Simulation summary

| Compound | Symmetry | Case | Method | Result | experimental value |
|---|---|---|---|---|---|
| C10H6Ga2F4N4 | C2/m | - | r²SCAN+D3(BJ) | CBM effective mass 3.20 mₑ | - |
| PdMgO3 | P6_3/mmc, hexagonal | - | PBEsol | low-frequency dielectric constant 7.2 | - |
| Y2O | I4_1/amd, tetragonal | - | r2SCAN | near-Fermi-level density of states (DOS, window half-width ≈ 0.2 eV) 0.604 states/eV per atom | - |
| CuPt2Co2 | Imm2, orthorhombic | - | PBEsol | near-Fermi-level density of states (DOS, window half-width ≈ 0.2 eV) 1.047 states/eV per atom; spin polarization near the Fermi level -60.70 %; largest local spin magnetic moment μ_spin 1.763 μB | - |
| YCo | Cmcm | - | r2SCAN | polycrystalline shear wave velocity 2.038 km/s; Debye temperature (elastic) 250.8 K | - |
| Al2Co3Nb | P4/mmm, tetragonal | - | LDA | optical reflectance for 589 nm light 57.38 %; index of refraction n for 589 nm light 3.246; extinction coefficient at 589 nm 3.526; index of refraction n for 193 nm light 1.637; extinction coefficient at 193 nm 2.253 | - |
| Hg3BeS4 | P-43m, cubic | - | PET-MAD-S 1.6 (machine-learned potential) | bulk modulus 64 GPa | - |
| CrIr5 | Cmmm | spins 120° spiral | PBEsol | cell volume per atom 13.6 Å^3/atom | - |
| CoCr2Se4 | C2/m | +3% biaxial strain in the (001) plane | PBEsol | magnetization M 1.00 μ_B/atom | - |
| Na2O | R-3m, rhombohedral | - | PBEsol | elastic stiffness coefficient c11 78.26 GPa; elastic stiffness coefficient c12 17.88 GPa; elastic stiffness coefficient c13 2.63 GPa; elastic stiffness coefficient c33 7.43 GPa; elastic stiffness coefficient c44 -0.46 GPa | - |
| B4N2PAs | Pmm2, orthorhombic | - | N12-SX | theoretical bandgap energy 0.77 eV | - |
| AlAgSe2 | P-4m2, tetragonal | - | TASK | strong-absorption edge at α = 10 × 10⁴ cm⁻¹ 4.093 eV; optical reflectance for 589 nm light 16.18 %; index of refraction n for 589 nm light 2.346; extinction coefficient at 589 nm 0.000; index of refraction n for 193 nm light 2.389; extinction coefficient at 193 nm 1.428 | AlAgSe2 (chalcopyrite, I-42d): refractive index 2.47 |